DFT results

CuPN₂ (I4̄2d, #122), hole carriers
functional: PBEsol on HSE06 bands+SOC
remark: The mobility isn't shown to be converged with the carriers' mesh of wavevectors
charge-carrier drift mobility μ at a temperature of 300 K: 13 cm2/V·s
density-of-states-weighted mobility at 300 K: 200 cm2/V·s
D(300 K): 0.34 cm²/s
momentum relaxation time at 300 K: 21 fs
conductivity effective mass m*_c at T = 300 K: 2.8 m_0
m*_DOS (all valleys, 300 K): 6.3 m_0

InAl3N4 (Cm), electrons
functional: PBEsol on HSE06 bands
charge-carrier drift mobility μ at a temperature of 300 K: 790 cm2/V·s
density-of-states-weighted mobility at 300 K: 110 cm2/V·s
D(300 K): 20 cm²/s
momentum relaxation time at 300 K: 120 fs
percent of resistivity from LA and TA phonons (rounded to the nearest 5%): 30
conductivity effective mass m*_c at T = 300 K: 0.27 m_0

bismuth oxyselenide (I4/mmm, #139), hole carriers
functional: PBEsol on HSE06 bands+SOC
remark: The mobility isn't shown to be converged with the carriers' mesh of wavevectors; Its two meshes differ by a factor of 1.5 or more, so the mobility and what follows from it may be far off; The power factor isn't converged with the carriers' mesh of wavevectors
charge-carrier drift mobility μ at a temperature of 300 K: 22 cm2/V·s
density-of-states-weighted mobility at 300 K: 170 cm2/V·s
D(300 K): 0.57 cm²/s
momentum relaxation time at 300 K: 15 fs
conductivity effective mass m*_c at T = 300 K: 1.2 m_0
m*_DOS (all valleys, 300 K): 4.0 m_0

monoclinic hafnia, hole carriers
functional: PBEsol on HSE06 bands+SOC
remark: At their thermal speed the carriers would travel less than 0.5 nm between collisions, so transport in bands, which the calculation assumes, doesn't hold
charge-carrier drift mobility μ at a temperature of 300 K: 4.7 cm2/V·s
density-of-states-weighted mobility at 300 K: 31 cm2/V·s
D(300 K): 0.12 cm²/s
momentum relaxation time at 300 K: 6.6 fs
percent of resistivity from LA and TA phonons (rounded to the nearest 5%): 10
conductivity effective mass m*_c at T = 300 K: 2.5 m_0

2H-tungsten diselenide, n-type carriers
functional: PBEsol on HSE06 bands+SOC
300 K charge-carrier drift mobility parallel to the a-axis: 200 cm2/V·s
drift mobility μ_c along c at T = 300 K: 210 cm2/V·s

luzonite Ga3AlAs4 (P-43m), holes
functional: PBEsol on HSE06 bands+SOC
charge-carrier drift mobility μ at a temperature of 300 K: 340 cm2/V·s
density-of-states-weighted mobility at 300 K: 190 cm2/V·s
D(300 K): 8.8 cm²/s
momentum relaxation time at 300 K: 87 fs
percent of resistivity from LA and TA phonons (rounded to the nearest 5%): 20
conductivity effective mass m*_c at T = 300 K: 0.44 m_0

cassiterite (stannic oxide), n-type carriers
functional: PBEsol on HSE06 bands
charge-carrier drift mobility μ at a temperature of 300 K: 390 cm2/V·s
density-of-states-weighted mobility at 300 K: 43 cm2/V·s
D(300 K): 10 cm²/s
momentum relaxation time at 300 K: 52 fs
percent of resistivity from LA and TA phonons (rounded to the nearest 5%): 0.00
conductivity effective mass m*_c at T = 300 K: 0.23 m_0

platinum monosulfide (P4₂/mmc, #131), hole carriers
functional: PBEsol on HSE06 bands+SOC
remark: Along at least one direction, the mobility isn't converged
charge-carrier drift mobility μ at a temperature of 300 K: 400 cm2/V·s
density-of-states-weighted mobility at 300 K: 250 cm2/V·s
D(300 K): 10 cm²/s
momentum relaxation time at 300 K: 140 fs
conductivity effective mass m*_c at T = 300 K: 0.60 m_0
m*_DOS (all valleys, 300 K): 0.75 m_0

alpha-AlF3 (R-3c), electrons
functional: PBEsol on HSE06 bands
charge-carrier drift mobility μ at a temperature of 300 K: 65 cm2/V·s
density-of-states-weighted mobility at 300 K: 26 cm2/V·s
D(300 K): 1.7 cm²/s
momentum relaxation time at 300 K: 20 fs
percent of resistivity from LA and TA phonons (rounded to the nearest 5%): 0.00
conductivity effective mass m*_c at T = 300 K: 0.55 m_0

indium monosulfide (Pnnm, #58), hole carriers
functional: PBEsol on HSE06 bands
remark: The mobility isn't shown to be converged with the carriers' mesh of wavevectors
300 K charge-carrier drift mobility parallel to the a-axis: 97 cm2/V·s
μ_drift (∥ b, 300 K): 46 cm2/V·s
drift mobility μ_c along c at T = 300 K: 72 cm2/V·s

A-type Y2O3 (P-3m1), holes
functional: PBEsol on HSE06 bands
300 K charge-carrier drift mobility parallel to the a-axis: 18 cm2/V·s
drift mobility μ_c along c at T = 300 K: 35 cm2/V·s

aluminum arsenide, hole carriers
functional: PBEsol on HSE06 bands+SOC
charge-carrier drift mobility μ at a temperature of 300 K: 210 cm2/V·s
density-of-states-weighted mobility at 300 K: 180 cm2/V·s
D(300 K): 5.4 cm²/s
momentum relaxation time at 300 K: 67 fs
percent of resistivity from LA and TA phonons (rounded to the nearest 5%): 25
conductivity effective mass m*_c at T = 300 K: 0.58 m_0